1. HfZrO4 (Pc), Ta on Hf's site, net spin 2 μB at charge -1 and 1 μB at charge -2: r2SCAN meta-GGA (remark: one charge is never the lowest (negative U); such energies were too low in their lab check) vertical optical ionization energy, electron to the conduction band, initial charge state -2 1.56 eV
2. wurtzite AlN, iridium at the aluminum position, net spin 2 μB at charge -2 and 1 μB at charge -3, in a metastable form at charge -3: HSE06 hybrid DFT (remark: such energies were too low in their lab check) vertical optical ionization energy, electron to the conduction band, initial charge state -3 1.33 eV, vertical PL energy, valence band hole captured by the defect at q = -3 4.26 eV
3. alpha-Al2O3 (#167), chlorine at the oxygen position, net spin 1 μB at charge 0 and 0 μB at charge -1: HSE06 hybrid DFT (remark: one charge is never the lowest (negative U); such energies were too low in their lab check) vertical optical ionization energy, electron to the conduction band, initial charge state -1 2.73 eV, vertical PL energy, valence band hole captured by the defect at q = -1 5.38 eV
4. monoclinic HfO2, barium at the hafnium position adjacent to a missing oxygen atom, on the O site with 3 Hf neighbours at a mean 2.08 Å, net spin 1 μB at charge +1 and 0 μB at charge 0: HSE06 hybrid DFT (remark: one charge is never the lowest (negative U); the host also self-traps holes; such energies were too low in their lab check) vertical hole photoionization energy of the defect in charge state +1 2.10 eV
5. low quartz (SiO2), magnesium at the silicon position adjacent to a missing oxygen atom, net spin 0 μB at charge 0 and 1 μB at charge -1, in a metastable form at charge -1: DD-r2SCAN (remark: such values missed their lab check) vertical optical ionization energy, electron to the conduction band, initial charge state -1 6.56 eV, vertical PL energy, valence band hole captured by the defect at q = -1 4.02 eV
6. hexagonal La2O3 (#164), tin at the lanthanum position, net spin 0 μB at charge +1 and 1 μB at charge 0, in a metastable form at charge 0: r2SCAN meta-GGA (remark: one charge is never the lowest (negative U); such energies were too low in their lab check) vertical optical ionization energy, electron to the conduction band, initial charge state 0 3.42 eV
7. beta-Ga2O3, nitrogen at the oxygen position adjacent to a missing gallium atom, on the Ga site with 4 O neighbours at a mean 1.84 Å and the O site with 3 Ga neighbours at a mean 1.87 Å, net spin 1 μB at charge -1 and 0 μB at charge -2, in a metastable form at charge -2: HISS (remark: one charge is never the lowest (negative U); such values missed their lab check) vertical optical ionization energy, electron to the conduction band, initial charge state -2 2.75 eV
8. monoclinic ZrO2 (P21/c), interstitial O, net spin 0 μB at charge +2 and 1 μB at charge +1: r2SCAN meta-GGA (remark: one charge is never the lowest (negative U); the host also self-traps holes; such energies were too low in their lab check) vertical hole photoionization energy of the defect in charge state +2 3.47 eV
9. rutile TiO2, osmium at the titanium position, net spin 1 μB at charge -1 and 0 μB at charge -2: DD-r2SCAN (remark: the spin is unsure; depends on the cell's size; such values missed their lab check) vertical optical ionization energy, electron to the conduction band, initial charge state -2 0.88 eV
10. c-Si, substitutional carbon adjacent to chlorine in an interstitial position, net spin 1 μB at charge 0 and 0 μB at charge -1, in a metastable form at charge -1: HISS (remark: one charge would lose its carrier to a band; such values missed their lab check) vertical optical ionization energy, electron to the conduction band, initial charge state -1 0.08 eV, vertical PL energy, valence band hole captured by the defect at q = -1 1.34 eV
11. cubic In2O3, molybdenum at the indium position adjacent to a missing indium atom, on the In site with 6 O neighbours at a mean 2.19 Å and the In site with 6 O neighbours at a mean 2.19 Å, net spin 0 μB at charge +2 and 1 μB at charge +1, in a metastable form at charge +1: HISS (remark: one charge is never the lowest (negative U); such values missed their lab check) vertical optical ionization energy, electron to the conduction band, initial charge state +1 2.48 eV
12. zinc-blende ZnS (F-43m), N on S's site, net spin 0 μB at charge +1 and 1 μB at charge 0: HSE06 hybrid DFT (remark: it has rearranged away from the named sites; such energies were too low in their lab check) vertical hole photoionization energy of the defect in charge state +1 3.36 eV
13. zincblende GaAs (#216), gallium on the arsenic site adjacent to a missing arsenic atom, net spin 1 μB at charge -2 and 0 μB at charge -3, in a metastable form at charge -2: r2SCAN meta-GGA (remark: one charge is never the lowest (negative U); the same atoms are lower as another defect; such energies were too low in their lab check) vertical optical ionization energy, electron to the conduction band, initial charge state -3 0.29 eV, vertical PL energy, valence band hole captured by the defect at q = -3 0.66 eV, vertical hole photoionization energy of the defect in charge state -2 0.94 eV
14. InGaZnO4 (P2/m), W on In's site next to a vacancy of Ga, with its cations ordered, on the In site with 6 O neighbours at a mean 2.19 Å, net spin 0 μB at charge 0 and 1 μB at charge -1, in a metastable form at charge 0: r2SCAN meta-GGA (remark: the same atoms are lower as another defect; one charge would lose its carrier to a band; such energies were too low in their lab check) vertical optical ionization energy, electron to the conduction band, initial charge state -1 0.69 eV, vertical PL energy, valence band hole captured by the defect at q = -1 1.10 eV
15. beta-Si3N4 (P63/m), C on Si's site next to a vacancy of N, on the N site with 3 Si neighbours at a mean 1.74 Å, net spin 1 μB at charge -2 and 0 μB at charge -3, in a metastable form at charge -3: r2SCAN meta-GGA (remark: the same atoms are lower as another defect; such energies were too low in their lab check) vertical optical ionization energy, electron to the conduction band, initial charge state -3 0.87 eV, vertical PL energy, valence band hole captured by the defect at q = -3 4.12 eV
16. ZrSiO4 (I41/amd), P on Si's site, net spin 0 μB at charge +1 and 1 μB at charge 0: HSE06 hybrid DFT (remark: one charge is never the lowest (negative U); such energies were too low in their lab check) vertical optical ionization energy, electron to the conduction band, initial charge state 0 1.35 eV, vertical PL energy, valence band hole captured by the defect at q = 0 5.11 eV